N_i in wurtzite GaN [P63mc] (charge +1, spin 1, about Cs symmetry, nucleus: Ga with 4 N at 1.92 to 1.95 Å, 4.58 Å from the atom with the most spin, mean of 2 alike) was studied in hybrid DFT (HSE06) (remark: the isotropic part lacks core polarization), where its A_iso(⁶⁹Ga) equals 6.27 MHz and its b(⁶⁹Ga) (axial hf term, A∥ = a + 2b) equals 0.86 MHz.